When the (010) surface of Ba2PdPH (P2_1/m, monoclinic) (8.8 Å film) is calculated with hybrid DFT (HSE06), the electron affinity is 1.28 eV.